Computed values

Compound, Case, Functional, Remark, Final-state term of ΔEB(O 1s) relative to the substrate peak [eV]
hydroxyl-covered wurtzite-type ZnO(0001) bearing 5.6 bridge-bonded OH groups per square nanometer, "surface O atom (bonded to 2 H and Zn; donating an H bond to O; 0.6 Å above the adsorbate-free surface's top heavy atom) beside intact adsorbed CO, 0.92 nm⁻² coverage", r2SCAN ΔSCF on r2SCAN+rVV10 geometries, the slab has an unscreened polarization field; a bond of the surface opens, 1.92